r²SCAN with HSE06 band edges run on Al7BN8 in Cm, substitutional barium on the boron site, alloy with ordered site occupancies, growth conditions best suited to forming the defect, μ_Ba − μ_Ba(elemental) = -1.12 eV, μ_B − μ_B(elemental) = -1.72 eV (remark: the host itself is unstable; the chemical potentials are unsure; not converged with the cell's size; not checked against measurements) finished: ΔEf(q = -1) with the Fermi energy at the VBM = 3.90 eV, formation energy with the Fermi level at midgap = 1.36 eV
r²SCAN+rVV10 with HSE06 band edges run on ordered Mg0.75Cd0.25Te in P-43m, substitutional cobalt on the magnesium site, alloy with ordered site occupancies, growth conditions best suited to forming the defect, μ_Co − μ_Co(elemental) = 0 eV, μ_Mg − μ_Mg(elemental) = -1.75 eV (remark: the defect may not keep this charge in a larger cell; not checked against measurements) finished: ΔEf(q = +2) with the Fermi energy at the VBM = 0.95 eV
r²SCAN+rVV10 with HSE06 band edges run on hexagonal MoTe2, substitutional iron on the molybdenum site, best-case growth conditions for incorporation, μ_Fe = -0.1 eV and μ_Mo = -0.72 eV with the elemental standard states as zero (remark: not checked against measurements) finished: ΔEf(q = +1) with the Fermi energy at the VBM = 0.91 eV, ΔEf(q = 0) with the Fermi energy at the VBM = 1.31 eV, ΔEf(q = -1) with the Fermi energy at the VBM = 2.07 eV, ΔEf(q = -2) with the Fermi energy at the VBM = 3.32 eV, formation energy with the Fermi level at midgap = 1.31 eV
r²SCAN with HSE06 band edges run on ordered ZnSe0.25S0.75 in P-43m, interstitial tungsten, alloy with ordered site occupancies, growth conditions best suited to forming the defect, μ_W − μ_W(elemental) = 0 eV (remark: a lower state may be missing; an unsure finite-size correction; not checked against measurements) finished: ΔEf(q = +4) with the Fermi energy at the VBM = 2.09 eV, ΔEf(q = +3) with the Fermi energy at the VBM = 1.41 eV
r²SCAN+rVV10 with HSE06 band edges run on rock-salt PbSe in Fm-3m, Al on Pb's site, with chemical potentials relative to the elements of 0 eV for Al and 0 eV for Pb (remark: not checked against measurements) finished: ΔEf(q = +1) with the Fermi energy at the VBM = -0.33 eV, formation energy with the Fermi level at midgap = 0.03 eV
r²SCAN with HSE06 band edges run on rutile MgF2 in P42/mnm, Br on F's site, in the growth that favours it most, with chemical potentials relative to the elements of -2.57 eV for Br and -5.76 eV for F (remark: an unsure finite-size correction; not checked against measurements) finished: ΔEf(q = +4) with the Fermi energy at the VBM = -2.98 eV, ΔEf(q = +3) with the Fermi energy at the VBM = -2.44 eV, ΔEf(q = +2) with the Fermi energy at the VBM = -1.68 eV
r²SCAN with HSE06 band edges run on anosovite-type Ta3N5, substitutional lithium on the tantalum site, occupying the 4c position with 6 neighbouring N at an average of 2.08 Å, chemical potentials -1.85 eV (Li) and -1.68 eV (Ta) measured from their elemental values (remark: not checked against measurements) finished: ΔEf(q = +2) with the Fermi energy at the VBM = 3.08 eV, ΔEf(q = +1) with the Fermi energy at the VBM = 4.14 eV, ΔEf(q = 0) with the Fermi energy at the VBM = 5.80 eV, ΔEf(q = -1) with the Fermi energy at the VBM = 7.46 eV, ΔEf(q = -4) with the Fermi energy at the VBM = 10.61 eV, formation energy with the Fermi level at midgap = 5.27 eV
r²SCAN+rVV10 with HSE06 band edges run on 3R-MoS2, interstitial argon, best-case growth conditions for incorporation, μ_Ar = 0 eV with the elemental standard state as zero (remark: a lower state may be missing; not converged with the cell's size; not checked against measurements) finished: ΔEf(q = 0) with the Fermi energy at the VBM = 4.15 eV, formation energy with the Fermi level at midgap = 4.15 eV
r²SCAN+rVV10 with HSE06 band edges run on ordered AlSb0.5As0.5 in P-4m2, interstitial tungsten, alloy with ordered site occupancies, growth conditions best suited to forming the defect, μ_W − μ_W(elemental) = 0 eV (remark: a lower state may be missing; an unsure finite-size correction; not checked against measurements) finished: ΔEf(q = +3) with the Fermi energy at the VBM = 2.85 eV